According to PET-OMAD-S (machine-learned potential), Sn4GeC3 (Cm, No. 8) has a Θ_D (elastic) of 266.7 K.